First-principles data

We ran DFT-PBE on hexagonal CsMgCl3 (P63/mmc) (-4.5% biaxial strain in the (0001) plane) and found that its (0001) out-of-plane strain is 0.839 %.

When BiClPbZn (#187) (+1% equibiaxial strain in (0001)) is calculated with rev-vdW-DF2, the (0001) out-of-plane strain is -0.295 %.

When MgCdSn2O6 (R3) (+3% biaxial strain in the (0001) plane) is calculated with DFT-PBE, the (0001) out-of-plane strain is -2.330 %.

When I₄MnPb (#166) (+0.5% equibiaxial strain in (0001)) is calculated with PBE+D3(BJ), the (0001) out-of-plane strain is -0.359 %.

When 6H-CdI₂ (#164) (-3% equibiaxial strain in (0001)) is calculated with PBE+D3(BJ), the (0001) out-of-plane strain is 2.246 %.

We ran DFT-PBE on InMg₅ (#189) (+2.4% equibiaxial strain in (0001)) and found that its (0001) out-of-plane strain is -1.805 %.

We ran DFT (LDA) on wurtzite InN (P63mc) (+0.8% biaxial strain in the (0001) plane) and found that its (0001) out-of-plane strain is -0.635 %.

When ordered GaTe₀.₇₅Se₀.₂₅ (#156) (+2.25% equibiaxial strain in (0001)) is calculated with PBE+D3(BJ), the (0001) out-of-plane strain is -1.392 %.